At the GGA-PBEsol level, a (10-10) slab of hexagonal TaIrCo in P63/mmc, No. 194 (11.0 Å slab) shows a surface energy of 2.8 J/m². At the GGA-PBEsol level, a (10-11) slab of rhombohedral V2WMo2 in R-3m, No. 166 (3.6 Å slab) shows a surface energy of 3.3 J/m². According to GGA-PBEsol, a (11-20) slab of rhombohedral VFe4AlSi2 in R-3m, No. 166 (5.9 Å slab) has a surface energy of 2.8 J/m². According to PET-OMat-S (machine-learned potential), a (100) slab of tetragonal AgHg2AlSe4 in I-42m, No. 121 (15.0 Å slab) has a surface energy of 0.2 J/m². According to r²SCAN, a (010) slab of orthorhombic Cs2PdS2 in Immm, No. 71 (14.7 Å slab) has a surface energy of 0.5 J/m². According to HSE, a (100) slab of orthorhombic BeZnS2 in Pna21, No. 33 (9.3 Å slab) has a surface energy of 0.5 J/m². According to r²SCAN, the (001) surface of Y2LuScO6 in P21/c (8.6 Å film) has a surface energy of 1.4 J/m². According to PET-OMAD-S (machine-learned potential), a (101) slab of tetragonal Mg2Pt in I4/mcm, No. 140 (14.7 Å slab) has a surface energy of 1.1 J/m². According to AM05, the (110) surface of Hf3Se in Cmcm (10.1 Å film) (remark: doubtful: it includes the strain energy of another functional's geometry) has a surface energy of 1.9 J/m². At the BLYP level, the (101) surface of VMo4GeSi2 in I4/mcm (10.8 Å film) (remark: doubtful: it includes the strain energy of another functional's geometry) shows a surface energy of 1.4 J/m². At the vdW-DF-C09 level, the (100) surface of LaNi2GeN in Cmcm (3.7 Å film) (remark: doubtful: it includes the strain energy of another functional's geometry) shows a surface energy of 1.8 J/m². At the HSE level, a (100) slab of monoclinic Mg2Sn2GeO8 in C2/m, No. 12 (10.0 Å slab) shows a surface energy of 0.7 J/m².